Computed values

| compound | symmetry | case | method | remark | result |
|---|---|---|---|---|---|
| Li$_{2}$AgAl | F$\bar{4}$3m | - | LAK | not checked against measurements | Fermi surface area summed over both spins 34.5 Å⁻²; mean Fermi velocity 11.2 ×10⁵ m/s; density of states at the Fermi level 0.303 states/(eV atom) |
| (100) slab in vacuum with 10 cation layers cleaved from bulk α-PbO$_{2}$-type TiO$_{2}$ (space group Pbcn) | - | indexed on a 4.5 × 5.5 × 4.9 Å cell, bare | r²SCAN+rVV10 | not checked against measurements; these methods wrongly put other TiO2 phases below rutile | energy relative to the bulk rutile (P42/mnm) phase 262.5 meV per cation; energy of the crystal that it was cut from relative to the bulk rutile (P42/mnm) phase -26.6 meV per cation |
| the gas-phase dissociative ionization e⁻ + WCl5(PMe3) → WCl4(PMe3) + Cl⁺ + 2 e⁻ | - | - | ωB97M-V//ωB97X-D3(BJ) | not checked against measurements | thermochemical threshold energy at 0 K 15.53 eV |
| InGaZnO$_{4}$ in the amorphous state | - | In atom (bonded to 6 O; 3.64 Å from the defect) at an O vacancy holding one H (charge -1; as H on metal; the missing O was bonded to 2 In and 1 Zn; nearest metals In at 1.9 Å, Zn at 2.2 Å, In at 2.2 Å, Ga at 3.3 Å and Ga at 3.6 Å) | r2SCAN | not checked against measurements; a learned potential made the glass; it may ionize in a larger cell; metals trap two of the electrons, and in HSE06 such forms are almost never as stable as charge +1; includes a lasting rearrangement of the glass; without the cell's charged background, about 0.2 eV higher per unit of positive charge; with the core hole its sign may differ | initial-state In 1s binding-energy shift (relative to its element's mean in the defect-free film) 0.14 eV; initial-state In 1s binding-energy shift (relative to the same atom without the defect) 0.14 eV |
| the gas-phase reaction Sn(OMe)4 + H2S → Sn(OMe)3(SH) + MeOH | - | - | PBE0-D3(BJ) | not checked against measurements | reaction enthalpy at 298 K -47.9 kJ/mol; reaction entropy at 298 K and 1 bar 24 J/(mol K) |
| supported W_2 cluster on bare MgO(100) | - | lowest form found, unreacted with the surface | HSE06+D3(BJ)//r²SCAN+rVV10 | the same calculation in r2SCAN+rVV10 missed its lab check | binding energy per atom against isolated adatoms (positive if bound) 1.50 eV; energy to detach one atom as an isolated adatom 3.00 eV; binding energy per atom against free atoms (positive if bound) 3.20 eV |
| Cl substituting for Si at the (211) twin boundary in C11b WSi$_{2}$ | - | one solute atom per 0.85 nm² | PBEsol | not checked against measurements | Rice-Wang change in the work of separation per solute atom (negative if embrittling) (solute left where the cleavage finds it) -2.27 eV |
| CuCl$_{2}$ (001) | - | reaction Cu(OCH3)2* → Cu vacancy + Cu(OCH3)2(g) at a top Cu atom (originally bonded to 4 Cl), 1.67 nm² cell | r²SCAN+rVV10 | not checked against measurements; a lower magnetic state may exist; a state may be metastable | desorption energy of the etch product 4.17 eV |
| AlN | - | iridium substitutional on aluminum ($\mathrm{Ir_{Al}}$), charge +2, no free-carrier scattering, averaged over directions | r²SCAN + T-matrix and Boltzmann transport | this method missed its lab check on dopants that give free carriers; the defect's scattering is probably a little low | threshold defect concentration (lowering the lattice thermal conductivity at 300 K by 10%) 1.3e+18 cm⁻³; threshold defect concentration (lowering the lattice thermal conductivity at 300 K by 50%) 3e+19 cm⁻³ |
| monoclinic ZrO$_{2}$ | - | carbon-vacancy pair ($\mathrm{C_{O}}$–$\mathrm{V_{O}}$), charge -1, spin 1/2, on the O site with 4 Zr at a mean 2.21 Å and the O site with 3 Zr at a mean 2.09 Å, about C1 symmetry, nucleus: Zr with 6 O at 2.10 to 2.30 Å and 1 C at 2.19 Å, 6.19 Å from the atom with the most spin | HSE06 | not checked against measurements | quadrupole coupling eQVzz/h of ⁹¹Zr -30.3 MHz; field-gradient asymmetry η 0.84 |
| CoAl | Pm$\bar{3}$m | unsupported (111) film with a thickness of 0.41 nm, made, 5 atomic layers, both faces Al-terminated, 300 K, current along [1-21] | PBEsol | not checked against measurements | ballistic conductance per width 5.41 G₀/nm; ballistic conductance per cross-sectional area 1.03 ×10¹⁵ S/m²; ratio to the bulk's ballistic conductance per area 2.30; ratio to the bulk's conductivity (at the same constant relaxation time) 1.28 |
| In-Ga-Zn oxide (amorphous, 5:1:3 metal atomic ratio) | - | Zn atom (bonded to 5 O; 2.24 Å from the defect) at an O vacancy (charge +2; the missing O was bonded to 2 In and 1 Zn; nearest metals Zn at 2.2 Å, In at 2.3 Å, In at 2.7 Å, Zn at 3.2 Å and In at 3.3 Å) | r2SCAN | such values missed their lab check; a learned potential made the glass | quadrupole coupling C_Q of ⁶⁷Zn -23.0 MHz; field-gradient asymmetry η 0.14 |
| Cl_i defect in amorphous In-Zn oxide, cation ratio In:Zn = 1:1 | - | at a site where it rests at charge -1 as a chloride ion, with Cl bonded to In at 2.51 Å, Zn at 2.57 Å, Zn at 2.69 Å, Zn at 2.75 Å, Fermi level at the conduction band minimum, against ½Cl2 | DD-PBE0 | a learned potential made the glass; not checked against measurements; one site in one model | formation energy (charge -1) -0.19 eV |
| adsorbate-free Mo (110) facet | - | surface Mo atom (bonded to 10 Mo, and to 2 C and W of the adsorbate; 0.1 Å above the adsorbate-free surface's top heavy atom) beside intact adsorbed W(CO)6, coverage 0.89 per nm² | r²SCAN ΔSCF on r²SCAN+rVV10 geometries | its lab check passed, but had no case like this; partly dissociated, with a bond stretched by over 18% | core-level Mo 3d5/2 binding energy (from the Fermi level, calibrated to one measured line) 227.91 eV; core-level Mo 3d5/2 binding-energy shift (relative to the substrate's own line) 0.01 eV; initial-state part of the Mo 3d5/2 shift (relative to the substrate's own line) 0.07 eV; final-state (screening) part of the Mo 3d5/2 shift (relative to the substrate's own line) -0.06 eV |
| In-Ga-Zn oxide (amorphous, 3:1:1 metal atomic ratio) | - | O atom (bonded to 2 Ga and 1 Zn; to 1 In, 2 Ga and 1 Zn without the defect; 3.78 Å from the defect) at interstitial H (charge +1; as a hydroxyl; nearest metals In at 2.6 Å, In at 2.7 Å, In at 2.8 Å, Ga at 2.8 Å and In at 3.0 Å) | LAK on r²SCAN geometries | such values missed their lab check; a learned potential made the glass | quadrupole coupling C_Q of ¹⁷O 4.55 MHz |
| Si_W in free-standing monolayer 2H-WS$_{2}$ | - | - | HSE06 | not checked against measurements | formation energy when neutral (from diamond-structure Si and bcc W) 4.43 eV |
| supported Ti_5 cluster on bare TaC(100) | - | lowest form found, unreacted with the surface | RPBE | the same calculation in r2SCAN+rVV10 missed its lab check | binding energy per atom against isolated adatoms (positive if bound) 0.90 eV; energy to detach one atom as an isolated adatom 0.83 eV; energy per atom relative to the bulk metal 0.56 eV; binding energy per atom against free atoms (positive if bound) 4.25 eV; energy to split into adsorbed clusters of 3 and 2 atoms 1.61 eV |
| bare (111) face of copper | - | reaction C4H10N* → C4H9* + HN* at a full inhibitor layer of butylamine (bound by BuNH2 → C4H10N* + ½ H2; 6.1 per nm²), 1.48 nm² cell | optB88-vdW//r²SCAN+rVV10 | r2SCAN+rVV10 missed its lab check on layers' densities and losses | activation barrier 2.08 eV |
| dissociation of adsorbed NH$_{3}$ into NH$_{2}$* and H* on Al-terminated RuAl(100) | - | - | rev-vdW-DF2 | this method missed its lab check | activation barrier from the adsorbed reactant 1.01 eV; energy of the transition state relative to the gas-phase reactant 0.10 eV |
| gas-phase ligand-exchange reaction MoF$_{6}$ + AlH(CH$_{3}$)$_{2}$ → MoHF$_{5}$ + Al(CH$_{3}$)$_{2}$F | - | - | transition-state theory with Eckart tunneling on PBE0-D3(BJ)//ωB97X-D3(BJ) | not checked against measurements; overstated, as the saddle lies below the reactants; the pair may be trapped as a complex | log10 of the rate constant in cm³ molecule⁻¹ s⁻¹ (100 °C, high-pressure limit) -13.6; log10 of the rate constant in cm³ molecule⁻¹ s⁻¹ (200 °C, high-pressure limit) -13.7; log10 of the rate constant in cm³ molecule⁻¹ s⁻¹ (300 °C, high-pressure limit) -13.7; log10 of the rate constant in cm³ molecule⁻¹ s⁻¹ (400 °C, high-pressure limit) -13.7 |
| gas-phase ligand-exchange reaction AlF$_{3}$ + BCl$_{3}$ → AlClF$_{2}$ + BCl$_{2}$F | - | - | ωB97X-D3(BJ) | - | Al-Cl distance (new bond in the first product) 2.06 Å; Al-Cl Mayer bond order (new bond in the first product) 1.27; Hirshfeld charge on the Al in the first product 0.75 e; B-F distance (new bond in the second product) 1.32 Å; B-F Mayer bond order (new bond in the second product) 1.27; Hirshfeld charge on the B in the second product 0.25 e |
| ordered Hf$_{0.5}$Zr$_{0.5}$O$_{2}$ | P$\bar{1}$ | tantalum interstitial ($\mathrm{Ta_{i}}$), an ordered alloy | r2SCAN | this charge state isn't settled | distance from the Ta atom to its nearest neighbour, O (charge +3) 2.03 Å |
| Sn_Zn near the a-Al$_{2}$O$_{3}$/a-InGaZn$_{4}$O$_{7}$ interface | - | 6.8 Å into the amorphous InGaZn4O7 from interface 1 | HSE06 | one site in one model; shallow levels aren't counted | stable charge across the gap of amorphous InGaZn4O7 2 e |
| YNi$_{4}$B | P6/mmm | r2SCAN structure | PBEsol | - | ballistic conductance per area (across the (0001) plane) 0.630 ×10¹⁵ S/m²; ballistic conductance per area (across the (10-10) plane) 0.339 ×10¹⁵ S/m²; ballistic conductance per area (across the (11-20) plane) 0.341 ×10¹⁵ S/m²; ballistic conductance per area (across the (10-11) plane) 0.482 ×10¹⁵ S/m² |